Simulation summary

HISS run on Pt4AgCu5 in Pmmm finished: calculated E_gap = 0.00 eV